Simulation summary

* LaNiSi (P2₁3): r2SCAN volume 20.1 Å3/atom
* FeCu (P4/nmm): r2SCAN volume 11.8 Å3/atom
* PdTlSi (P2₁3): r2SCAN volume 21.1 Å3/atom
* Sr4Ag2O5 (C2/m): HSE06 volume 17.6 Å3/atom